Relaxed structures from a DFT study of a vacancy of Ge next to interstitial H in Ge (Fd-3m)

They can include metastable forms and reference structures, such as a clean host or a free molecule. Learned potentials proposed many of the starting structures, and made any amorphous part.

A periodic cell (Ge255H, charge -2, net moment 1 μB), relaxed in r2SCAN:
256
Lattice="-11.3521 11.3521 11.3521 11.3521 -11.3521 11.3521 11.3521 11.3521 -11.3521" pbc="T T T"
Ge 8.518 8.514 -8.512
Ge 7.106 7.093 -7.086
Ge 12.777 7.093 -7.086
Ge 9.938 9.931 -7.089
Ge 8.535 5.678 -5.658
Ge 14.199 5.682 -5.658
Ge 5.679 8.514 -5.675
Ge 11.362 8.515 -5.663
Ge 8.512 11.356 -5.681
Ge 7.101 4.255 -4.256
Ge 4.258 7.095 -4.255
Ge 7.101 9.932 -4.256
Ge 7.088 15.612 -4.282
Ge 12.78 4.262 -4.237
Ge 9.968 7.089 -4.225
Ge 2.837 2.848 -2.83
Ge 8.526 2.843 -2.834
Ge 14.208 2.856 -2.814
Ge 5.681 5.676 -2.836
Ge 11.415 5.696 -2.777
Ge 2.834 8.51 -2.834
Ge 8.526 8.514 -2.835
Ge 5.675 11.352 -2.841
Ge 1.417 1.421 -1.416
Ge 12.775 1.428 -1.416
Ge 4.257 4.263 -1.412
Ge 9.957 4.259 -1.413
Ge 15.597 4.292 -1.37
Ge 7.104 7.094 -1.417
Ge 4.257 9.932 -1.419
Ge 9.954 9.921 -1.412
Ge 7.099 12.769 -1.424
Ge 4.26 15.609 -1.427
Ge 1.424 18.445 -1.425
Ge 12.906 7.048 -1.303
Ge 8.517 -0.001 0
Ge 14.195 0.007 0.003
Ge 5.679 2.836 -0.001
Ge 17.044 2.837 -0.017
Ge 11.373 2.851 0.018
Ge 2.833 5.678 0.004
Ge 8.529 5.677 0.002
Ge 5.679 8.513 -0.002
Ge 11.391 8.497 -0.001
Ge 2.834 11.35 0
Ge 8.523 11.348 -0.004
Ge 0.001 14.19 0.002
Ge 5.677 14.189 -0.004
Ge 2.843 17.027 -0.003
Ge 0.005 19.861 -0.002
Ge 14.479 5.796 0.253
Ge 1.42 -1.419 1.42
Ge 7.095 -1.42 1.418
Ge 18.448 -1.418 1.422
Ge 4.258 1.418 1.42
Ge 9.941 1.42 1.415
Ge 15.61 1.437 1.417
Ge 21.276 1.424 1.422
Ge 1.411 4.257 1.422
Ge 7.103 4.257 1.415
Ge 12.843 4.291 1.378
Ge 18.399 4.291 1.429
Ge 4.256 7.097 1.419
Ge 9.954 7.094 1.422
Ge 1.409 9.931 1.417
Ge 7.1 9.932 1.417
Ge 4.256 12.77 1.418
Ge 1.422 15.61 1.417
Ge -1.416 18.445 1.42
Ge 16.779 5.796 2.55
Ge 2.839 -2.837 2.843
Ge 8.509 -2.843 2.841
Ge -0.003 0.002 2.837
Ge 5.675 -0.003 2.842
Ge 11.348 -0.007 2.84
Ge 17.024 0.007 2.833
Ge 2.835 2.837 2.838
Ge 8.519 2.835 2.838
Ge 14.177 2.84 2.85
Ge 19.842 2.855 2.82
Ge -0.017 5.682 2.829
Ge 5.678 5.675 2.833
Ge 11.38 5.656 2.821
Ge 2.833 8.515 2.837
Ge 8.523 8.511 2.833
Ge -0.011 11.35 2.838
Ge 5.678 11.351 2.836
Ge -2.834 14.187 2.84
Ge 2.838 14.19 2.841
Ge 0.006 17.029 2.842
Ge -1.44 4.262 4.247
Ge 9.946 4.258 4.248
Ge 15.647 4.292 4.184
Ge -1.441 9.918 4.238
Ge 7.089 -4.256 4.267
Ge 12.773 -4.256 4.255
Ge 4.259 -1.422 4.267
Ge 9.93 -1.423 4.258
Ge 15.613 -1.418 4.256
Ge 1.418 1.416 4.261
Ge 7.098 1.419 4.258
Ge 12.773 1.408 4.255
Ge 18.444 1.428 4.252
Ge 4.258 4.258 4.254
Ge 1.41 7.093 4.251
Ge 7.1 7.093 4.252
Ge 12.749 7.092 4.277
Ge 4.255 9.933 4.256
Ge 9.933 9.937 4.257
Ge 1.415 12.769 4.258
Ge 7.091 12.774 4.259
Ge -1.414 15.608 4.261
Ge 4.254 15.61 4.265
Ge -2.899 5.696 5.613
Ge 14.206 5.657 5.648
Ge 8.512 -5.676 5.684
Ge 14.192 -5.676 5.675
Ge 5.672 -2.841 5.695
Ge 11.351 -2.843 5.677
Ge 2.838 -0.002 5.687
Ge 8.509 -0.006 5.681
Ge 14.188 -0.007 5.68
Ge -0.011 2.843 5.668
Ge 5.674 2.837 5.675
Ge 11.354 2.831 5.673
Ge 17.01 2.852 5.653
Ge 2.834 5.676 5.67
Ge 8.52 5.672 5.67
Ge -0.013 8.515 5.666
Ge 5.677 8.509 5.67
Ge 11.34 8.512 5.687
Ge -2.839 11.349 5.668
Ge 2.839 11.355 5.679
Ge 8.514 11.353 5.676
Ge -5.669 14.187 5.672
Ge 0.008 14.196 5.687
Ge 5.678 14.192 5.683
Ge 7.088 -7.087 7.107
Ge 12.769 -7.088 7.099
Ge 4.263 -4.26 7.128
Ge 9.927 -4.249 7.101
Ge 1.438 -1.435 7.118
Ge 7.094 -1.417 7.111
Ge 12.77 -1.423 7.098
Ge -1.417 1.417 7.095
Ge 4.265 1.414 7.1
Ge 9.933 1.418 7.094
Ge 15.612 1.421 7.086
Ge 1.415 4.256 7.09
Ge 7.099 4.257 7.091
Ge 12.78 4.258 7.081
Ge -1.451 7.089 7.06
Ge 4.255 7.093 7.092
Ge 9.925 7.095 7.103
Ge 15.606 7.094 7.072
Ge -4.265 9.921 7.073
Ge 1.413 9.931 7.09
Ge 7.093 9.929 7.092
Ge -7.095 12.787 7.106
Ge -1.419 12.769 7.093
Ge 4.254 12.777 7.104
Ge 8.513 -8.515 8.515
Ge 5.694 -5.674 8.55
Ge 11.344 -5.676 8.515
Ge 8.497 -2.854 8.531
Ge 0.008 -0.003 8.515
Ge 5.66 -0.014 8.536
Ge 11.347 -0.006 8.518
Ge -2.843 2.843 8.502
Ge 2.836 2.835 8.51
Ge 8.512 2.836 8.515
Ge 14.19 2.835 8.508
Ge -5.679 5.678 8.498
Ge -0.018 5.678 8.493
Ge 5.676 5.673 8.512
Ge 11.357 5.672 8.508
Ge -2.842 8.514 8.502
Ge 2.836 8.514 8.51
Ge 8.509 8.513 8.518
Ge -5.672 11.348 8.504
Ge 5.678 11.348 8.51
Ge 0.004 11.356 8.516
Ge 2.862 -2.832 8.566
Ge 9.922 -7.088 9.94
Ge 12.762 -4.256 9.938
Ge 9.918 -1.417 9.933
Ge 1.433 1.408 9.938
Ge 7.099 1.411 9.929
Ge 12.77 1.419 9.93
Ge -1.421 4.256 9.926
Ge 4.258 4.252 9.932
Ge 9.937 4.257 9.929
Ge -4.259 7.094 9.924
Ge 1.409 7.093 9.922
Ge 7.092 7.093 9.936
Ge -7.094 9.932 9.927
Ge -1.421 9.932 9.926
Ge 4.254 9.934 9.933
Ge 9.936 9.929 9.935
Ge -4.252 12.769 9.928
Ge 7.097 12.76 9.931
Ge 7.041 -4.192 9.988
Ge 4.346 -1.49 10.003
Ge 8.479 -5.674 11.333
Ge 2.867 -0.026 11.332
Ge 0.004 2.835 11.345
Ge -2.84 5.676 11.347
Ge 2.836 5.674 11.345
Ge -5.675 8.513 11.349
Ge -0.001 8.514 11.349
Ge -8.512 11.35 11.35
Ge 11.345 -8.513 11.35
Ge 11.334 -2.841 11.355
Ge 8.494 -0.013 11.367
Ge 5.677 2.828 11.351
Ge 8.516 5.673 11.352
Ge 5.676 8.515 11.352
Ge 8.518 11.347 11.35
Ge 5.459 -3.099 11.572
Ge 7.027 -1.489 12.681
Ge 9.9 -4.26 12.765
Ge 1.397 -1.38 12.773
Ge -1.431 1.435 12.77
Ge 4.257 1.407 12.771
Ge 9.928 1.415 12.762
Ge -4.264 4.263 12.77
Ge 1.419 4.256 12.769
Ge 7.096 4.252 12.77
Ge -7.096 7.097 12.772
Ge -1.422 7.095 12.769
Ge 4.258 7.094 12.77
Ge 1.42 9.934 12.767
H 3.649 -3.599 13.375
Ge 8.464 -2.831 14.166
Ge -0.015 0.024 14.189
Ge 5.696 -0.026 14.16
Ge -2.847 2.848 14.191
Ge 2.843 2.836 14.185
Ge -5.681 5.678 14.196
Ge 0 5.676 14.188
Ge 5.683 5.674 14.192
Ge 2.84 8.514 14.188
Ge 2.75 -2.745 14.276
Ge 6.981 -4.303 15.473
Ge 4.255 -1.38 15.629
Ge 1.416 1.43 15.612
Ge 7.09 1.408 15.595
Ge -1.423 4.264 15.612
Ge 4.259 4.256 15.609
Ge 5.677 -2.855 16.988
Ge 2.839 0.024 17.042
Ge -0.002 2.844 17.03
Ge 1.419 -1.415 18.446
Ge -1.421 1.422 18.449
Ge 2.843 -2.841 19.856
Ge 0.001 0 19.866

A periodic cell (Ge439H, net moment 1 μB), relaxed in r2SCAN:
440
Lattice="-14.1901 8.5141 17.0281 -8.5141 -17.0281 -14.1901 5.676 -5.676 22.7042" pbc="T T T"
Ge -8.512 -17.025 -11.356
Ge -7.094 -15.607 -9.936
Ge -8.511 -14.186 -8.517
Ge -5.676 -11.348 -8.516
Ge -7.09 -18.443 -7.098
Ge -9.93 -15.604 -7.099
Ge -12.772 -12.771 -7.096
Ge -7.094 -12.767 -7.097
Ge -8.504 -17.018 -5.68
Ge -11.351 -14.189 -5.677
Ge -5.672 -14.185 -5.677
Ge -8.515 -11.349 -5.678
Ge -5.678 -8.512 -5.678
Ge -7.091 -15.603 -4.257
Ge -15.609 -12.774 -4.255
Ge -9.934 -12.769 -4.259
Ge -7.097 -9.931 -4.258
Ge -4.259 -7.095 -4.258
Ge -5.678 -17.028 -2.837
Ge -8.516 -14.189 -2.839
Ge -17.026 -11.354 -2.834
Ge -11.351 -11.351 -2.837
Ge -5.678 -11.351 -2.838
Ge -8.516 -8.511 -2.84
Ge -5.679 -5.675 -2.841
Ge -7.101 -18.445 -1.416
Ge -9.938 -15.609 -1.419
Ge -4.26 -15.609 -1.416
Ge -12.77 -12.769 -1.417
Ge -7.099 -12.769 -1.418
Ge -15.607 -9.932 -1.415
Ge -9.934 -9.93 -1.419
Ge -4.259 -9.932 -1.418
Ge -7.097 -7.093 -1.42
Ge -4.26 -4.257 -1.421
Ge -5.68 -19.866 0.001
Ge -8.518 -17.022 0.005
Ge -11.353 -14.189 0.003
Ge -5.678 -14.187 0.003
Ge -14.186 -11.351 0.005
Ge -2.838 -11.351 0
Ge -8.514 -11.347 0.002
Ge -17.021 -8.513 0.008
Ge -11.349 -8.51 0.003
Ge -5.677 -8.512 0.001
Ge -8.514 -5.674 0.002
Ge -2.839 -5.676 -0.001
Ge -5.677 -2.837 0
Ge -4.264 -18.445 1.423
Ge -7.098 -15.596 1.431
Ge -15.606 -12.771 1.42
Ge -9.933 -12.764 1.426
Ge -4.259 -12.768 1.423
Ge -18.445 -9.932 1.421
Ge -12.766 -9.927 1.426
Ge -7.097 -9.929 1.424
Ge -15.6 -7.092 1.429
Ge -9.931 -7.093 1.424
Ge -4.258 -7.093 1.42
Ge -7.095 -4.256 1.421
Ge -1.417 -4.256 1.412
Ge -4.257 -1.415 1.413
Ge -5.68 -17.024 2.842
Ge -14.188 -14.192 2.838
Ge -2.84 -14.187 2.84
Ge -17.022 -11.351 2.839
Ge -11.348 -11.346 2.849
Ge -5.677 -11.346 2.845
Ge -19.865 -8.512 2.838
Ge -8.509 -8.507 2.847
Ge -2.841 -8.512 2.843
Ge -11.348 -5.674 2.845
Ge -5.676 -5.675 2.842
Ge -8.513 -2.84 2.844
Ge -2.834 -2.833 2.831
Ge -8.516 -14.17 2.856
Ge -14.175 -8.511 2.855
Ge -1.403 -7.092 4.24
Ge -4.251 -4.25 4.249
Ge -7.093 -1.403 4.242
Ge -4.261 -21.285 4.256
Ge -7.1 -18.445 4.258
Ge -9.932 -15.602 4.262
Ge -4.262 -15.603 4.261
Ge -12.768 -12.767 4.264
Ge -7.096 -12.74 4.289
Ge -15.604 -9.929 4.262
Ge -9.925 -9.921 4.278
Ge -4.265 -9.927 4.269
Ge -18.446 -7.094 4.258
Ge -12.748 -7.091 4.284
Ge -7.092 -7.089 4.27
Ge -15.608 -4.256 4.259
Ge -9.93 -4.262 4.269
Ge -1.416 -1.415 4.252
Ge -4.256 1.424 4.252
Ge -5.678 -19.864 5.675
Ge -8.515 -17.025 5.679
Ge -2.841 -17.023 5.679
Ge -11.349 -14.184 5.683
Ge -5.679 -14.182 5.683
Ge -14.185 -11.348 5.682
Ge -8.509 -11.306 5.726
Ge -2.841 -11.349 5.68
Ge -17.026 -8.511 5.679
Ge -11.319 -8.507 5.719
Ge -5.685 -8.511 5.7
Ge -19.865 -5.673 5.675
Ge -14.188 -5.674 5.681
Ge -8.516 -5.684 5.699
Ge -2.811 -5.667 5.65
Ge -11.352 -2.84 5.681
Ge -5.669 -2.813 5.652
Ge 0.008 -2.832 5.669
Ge -8.514 -0.005 5.68
Ge -2.833 0.008 5.67
Ge -4.26 -18.443 7.095
Ge -12.768 -15.606 7.099
Ge -7.099 -15.602 7.1
Ge -15.606 -12.772 7.096
Ge -9.926 -12.757 7.111
Ge -4.263 -12.761 7.102
Ge -18.446 -9.933 7.093
Ge -12.762 -9.925 7.11
Ge -1.429 -9.927 7.102
Ge -15.606 -7.095 7.099
Ge -4.217 -7.083 7.06
Ge -18.447 -4.255 7.095
Ge -12.769 -4.259 7.101
Ge -7.086 -4.22 7.061
Ge -1.408 -4.249 7.086
Ge -15.61 -1.419 7.098
Ge -9.929 -1.429 7.103
Ge -4.25 -1.409 7.087
Ge -7.095 1.418 7.094
Ge -7.114 -9.847 7.2
Ge -9.865 -7.111 7.187
Ge -5.588 -5.59 8.416
Ge -2.839 -19.863 8.513
Ge -5.677 -17.024 8.515
Ge -14.185 -14.187 8.517
Ge -8.51 -14.184 8.526
Ge -2.842 -14.183 8.516
Ge -17.028 -11.353 8.514
Ge -11.343 -11.341 8.526
Ge -5.673 -11.332 8.523
Ge -19.862 -8.511 8.512
Ge -14.187 -8.509 8.525
Ge -2.86 -8.516 8.524
Ge -17.026 -5.673 8.515
Ge -11.342 -5.67 8.518
Ge -0.001 -5.674 8.513
Ge -8.519 -2.861 8.524
Ge -14.189 -2.838 8.515
Ge -2.815 -2.816 8.503
Ge -11.351 -0.006 8.516
Ge -5.675 -0.002 8.513
Ge -8.514 2.835 8.516
Ge -8.402 -8.376 8.771
H -6.472 -6.483 9.293
Ge -4.258 -21.283 9.929
Ge -7.097 -18.443 9.931
Ge -1.421 -18.444 9.932
Ge -9.935 -15.607 9.936
Ge -4.261 -15.602 9.935
Ge -12.766 -12.765 9.943
Ge -7.1 -12.75 9.943
Ge -1.436 -12.754 9.935
Ge -15.609 -9.935 9.935
Ge -18.445 -7.093 9.933
Ge -12.754 -7.099 9.942
Ge -1.428 -7.091 9.926
Ge -15.606 -4.258 9.936
Ge 1.417 -4.255 9.932
Ge -4.224 -4.226 9.917
Ge -18.448 -1.417 9.932
Ge -12.757 -1.437 9.936
Ge -7.092 -1.429 9.926
Ge -1.407 -1.405 9.929
Ge -9.931 1.414 9.934
Ge -4.256 1.419 9.93
Ge -9.915 -9.912 9.954
Ge -4.33 -9.867 9.971
Ge -9.872 -4.333 9.966
Ge -5.927 -8.38 11.194
Ge -8.393 -5.941 11.181
Ge -5.675 -19.862 11.349
Ge -0.009 -14.18 11.349
Ge -2.868 -11.323 11.343
Ge -0.009 -8.511 11.348
Ge -2.863 -5.689 11.346
Ge -11.326 -2.87 11.344
Ge -5.689 -2.866 11.344
Ge -8.51 -0.01 11.348
Ge -2.843 -0.006 11.35
Ge -8.515 -17.027 11.355
Ge -2.839 -17.023 11.35
Ge -11.357 -14.195 11.36
Ge -5.682 -14.183 11.351
Ge -14.198 -11.358 11.36
Ge -8.529 -11.354 11.38
Ge -17.028 -8.514 11.354
Ge -11.361 -8.532 11.381
Ge -14.186 -5.682 11.352
Ge -17.026 -2.837 11.351
Ge -0.007 -2.839 11.352
Ge -14.182 -0.009 11.351
Ge -11.349 2.834 11.352
Ge -5.674 2.836 11.353
Ge -7.083 -9.908 12.748
Ge -9.911 -7.091 12.748
Ge -4.341 -7.127 12.694
Ge -7.121 -4.356 12.683
Ge -4.257 -18.443 12.769
Ge -12.777 -15.614 12.775
Ge -7.097 -15.605 12.772
Ge -1.422 -15.604 12.769
Ge -15.616 -12.777 12.775
Ge -9.941 -12.781 12.782
Ge -4.263 -12.76 12.767
Ge -18.448 -9.933 12.772
Ge -12.787 -9.943 12.784
Ge -1.433 -9.928 12.765
Ge -15.608 -7.096 12.773
Ge 1.413 -7.097 12.767
Ge -18.447 -4.254 12.772
Ge -12.762 -4.264 12.769
Ge -1.432 -4.266 12.763
Ge -15.607 -1.421 12.771
Ge -9.926 -1.436 12.764
Ge -4.266 -1.432 12.764
Ge -12.768 1.413 12.769
Ge -7.093 1.414 12.767
Ge -9.931 4.255 12.772
Ge -2.879 -8.507 14.148
Ge -8.504 -2.89 14.14
Ge -11.354 -17.03 14.194
Ge -5.677 -17.027 14.189
Ge -14.194 -14.193 14.195
Ge -8.518 -14.195 14.198
Ge -2.842 -14.185 14.186
Ge -17.031 -11.353 14.194
Ge -11.359 -11.359 14.199
Ge -5.686 -11.346 14.182
Ge -0.008 -11.348 14.185
Ge -14.197 -8.518 14.199
Ge -8.53 -8.533 14.184
Ge -17.029 -5.677 14.191
Ge -11.345 -5.688 14.181
Ge -5.682 -5.687 14.161
Ge -0.008 -5.678 14.184
Ge -14.187 -2.843 14.187
Ge -2.843 -2.843 14.184
Ge -17.028 -0.001 14.189
Ge -11.347 -0.01 14.184
Ge -5.677 -0.009 14.184
Ge -14.188 2.834 14.188
Ge -8.509 2.834 14.187
Ge -11.349 5.675 14.19
Ge -9.936 -15.614 15.614
Ge -4.26 -15.606 15.607
Ge -12.776 -12.775 15.616
Ge -7.098 -12.769 15.606
Ge -1.424 -12.768 15.606
Ge -15.616 -9.935 15.616
Ge -9.938 -9.937 15.614
Ge -4.265 -9.928 15.596
Ge 1.414 -9.934 15.606
Ge -12.769 -7.099 15.607
Ge -7.101 -7.103 15.59
Ge -1.443 -7.097 15.585
Ge -15.609 -4.259 15.609
Ge -9.927 -4.267 15.596
Ge -4.264 -4.265 15.596
Ge 1.412 -4.259 15.606
Ge -12.769 -1.424 15.607
Ge -7.094 -1.449 15.581
Ge -1.422 -1.419 15.607
Ge -15.609 1.418 15.608
Ge -9.927 1.412 15.602
Ge -4.257 1.417 15.609
Ge -12.768 4.254 15.605
Ge -8.514 -17.031 17.032
Ge -11.354 -14.193 17.033
Ge -5.679 -14.188 17.027
Ge -14.193 -11.353 17.034
Ge -8.518 -11.356 17.031
Ge -2.844 -11.348 17.021
Ge -17.033 -8.514 17.033
Ge -11.355 -8.518 17.031
Ge -5.683 -8.513 17.02
Ge -0.015 -8.514 17.014
Ge -14.189 -5.679 17.027
Ge -8.51 -5.685 17.02
Ge -2.846 -5.681 17.019
Ge 2.834 -5.677 17.026
Ge -11.346 -2.845 17.02
Ge -5.677 -2.847 17.019
Ge -0.004 -2.839 17.027
Ge -14.189 -0.002 17.026
Ge -8.51 -0.02 17.009
Ge -2.839 0 17.028
Ge -11.344 2.834 17.02
Ge -14.189 5.676 17.021
Ge -7.096 -15.609 18.447
Ge -4.26 -12.768 18.443
Ge -7.097 -9.934 18.443
Ge -1.424 -9.932 18.442
Ge -15.611 -7.094 18.449
Ge -9.933 -7.096 18.444
Ge -4.263 -7.099 18.442
Ge 1.409 -7.096 18.438
Ge -12.769 -4.259 18.444
Ge -7.097 -4.263 18.443
Ge -1.425 -4.26 18.441
Ge -15.612 -1.418 18.449
Ge -9.93 -1.424 18.443
Ge -4.258 -1.422 18.444
Ge -12.763 1.417 18.438
Ge -7.092 1.409 18.439
Ge -9.928 4.256 18.444
Ge -12.771 7.095 18.442
Ge -12.772 -15.611 18.451
Ge -15.612 -12.771 18.452
Ge -9.934 -12.773 18.45
Ge -12.774 -9.933 18.451
Ge -14.188 -14.19 19.872
Ge -8.513 -14.191 19.87
Ge -17.031 -11.35 19.869
Ge -11.352 -11.352 19.869
Ge -5.677 -11.35 19.866
Ge -14.192 -8.513 19.87
Ge -8.514 -8.515 19.865
Ge -2.841 -8.514 19.864
Ge 2.832 -8.515 19.86
Ge -11.35 -5.677 19.865
Ge -5.676 -5.678 19.864
Ge -0.004 -5.678 19.863
Ge -14.188 -2.838 19.864
Ge -8.511 -2.841 19.864
Ge -2.84 -2.842 19.864
Ge -11.349 -0.002 19.863
Ge -5.673 -0.002 19.865
Ge -14.178 2.84 19.853
Ge -8.51 2.832 19.86
Ge -11.348 5.677 19.861
Ge -12.768 -12.769 21.291
Ge -7.095 -12.77 21.286
Ge -15.613 -9.93 21.288
Ge -9.933 -9.932 21.286
Ge -4.258 -9.934 21.285
Ge -12.772 -7.093 21.286
Ge -7.096 -7.097 21.285
Ge -1.422 -7.096 21.283
Ge 4.254 -7.095 21.279
Ge -15.61 -4.253 21.286
Ge -9.933 -4.257 21.285
Ge -4.26 -4.26 21.285
Ge 1.416 -4.255 21.281
Ge -12.772 -1.418 21.286
Ge -7.094 -1.42 21.286
Ge -1.423 -1.417 21.282
Ge -9.931 1.418 21.284
Ge -12.766 4.258 21.279
Ge -8.512 -11.351 22.707
Ge -14.191 -11.35 22.706
Ge -11.351 -8.513 22.705
Ge -5.675 -8.514 22.706
Ge -14.19 -5.673 22.705
Ge -8.513 -5.677 22.705
Ge -2.838 -5.677 22.706
Ge 2.838 -5.674 22.699
Ge -11.351 -2.837 22.704
Ge -5.675 -2.839 22.706
Ge -0.001 -2.834 22.7
Ge -14.194 0.001 22.705
Ge -8.511 0.001 22.704
Ge -2.838 -0.001 22.708
Ge -11.351 2.838 22.702
Ge -15.611 -12.77 24.123
Ge -12.772 -9.93 24.124
Ge -7.094 -9.933 24.127
Ge -15.612 -7.089 24.125
Ge -9.934 -7.094 24.125
Ge -4.257 -7.098 24.126
Ge -12.774 -4.254 24.125
Ge -7.096 -4.258 24.125
Ge -1.421 -4.251 24.117
Ge -9.933 -1.418 24.125
Ge -4.259 -1.42 24.126
Ge -12.772 1.42 24.122
Ge -7.095 1.42 24.127
Ge -9.934 4.256 24.123
Ge -11.351 -11.35 25.545
Ge -14.191 -8.51 25.543
Ge -8.513 -8.513 25.545
Ge -11.354 -5.674 25.543
Ge -5.675 -5.677 25.545
Ge 0.002 -5.665 25.532
Ge -14.196 -2.835 25.542
Ge -8.515 -2.839 25.544
Ge -2.838 -2.839 25.545
Ge -11.355 -0.001 25.543
Ge -5.679 -0.003 25.546
Ge -8.518 2.835 25.545
Ge -11.352 5.677 25.542
Ge -12.776 -7.09 26.962
Ge -7.094 -7.096 26.964
Ge -9.936 -4.257 26.963
Ge -4.257 -4.259 26.965
Ge -12.777 -1.418 26.962
Ge -7.099 -1.422 26.964
Ge -1.42 -1.418 26.962
Ge -9.938 1.416 26.963
Ge -11.353 -8.51 28.38
Ge -8.515 -5.677 28.382
Ge -11.355 -2.837 28.38
Ge -5.677 -2.84 28.383
Ge 0 -2.838 28.38
Ge -8.517 -0.001 28.383
Ge -11.355 2.838 28.381
Ge -12.777 -4.254 29.799
Ge -7.095 -4.261 29.802
Ge -9.936 -1.421 29.801
Ge -4.258 -1.421 29.802
Ge -7.099 1.417 29.803
Ge -9.937 4.257 29.801
Ge -11.354 -5.674 31.217
Ge -8.514 -2.84 31.22
Ge -11.356 0 31.217
Ge -5.677 -0.002 31.222
Ge -8.516 2.838 31.222
Ge -9.931 -4.262 32.638
Ge -7.096 -1.422 32.639
Ge -9.936 1.418 32.637
Ge -11.353 -2.84 34.054
Ge -8.514 -0.001 34.057
Ge -9.934 -1.421 35.473
Ge -7.095 1.419 35.476
Ge -8.515 2.839 36.893
